Simulation summary

Sn₄PbS₂Se₃ (Imm2) by r²SCAN => maximum distance from Pb to its first-shell neighbors 3.159 Å
PbO₂ (Pnnm), at 3 GPa by GGA-PBEsol => maximum distance from Pb to its first-shell neighbors 2.173 Å, ΔV/V_0 -2.776 %
ZnPbSn₂P₃Sb (P1), -0.5% biaxial strain in the (100) plane by r²SCAN => maximum distance from Pb to its first-shell neighbors 2.970 Å, relative change in the (100) interplanar spacing 0.676 %
PbCO₂Cl (C2/m), -2% biaxial strain in the (010) plane by r²SCAN => maximum distance from Pb to its first-shell neighbors 2.694 Å, relative change in the (010) interplanar spacing 1.379 %
Co2Sn3Pb (Fmm2), at 6 GPa by r²SCAN => maximum distance from Pb to its first-shell neighbors 3.395 Å, ΔV/V_0 -4.896 %
Pb₃Ge₅ (Amm2), +2.25% biaxial strain in the (010) plane by r²SCAN => maximum distance from Pb to its first-shell neighbors 2.930 Å, relative change in the (010) interplanar spacing -2.225 %
MgPb2SnSe4 (C2/m), at 2 GPa by HSE => maximum distance from Pb to its first-shell neighbors 3.154 Å, ΔV/V_0 -3.490 %
Pb₃Sn₃SeS₅ (Cm), +0.75% biaxial strain in the (100) plane by HSE => maximum distance from Pb to its first-shell neighbors 2.792 Å, relative change in the (100) interplanar spacing -0.472 %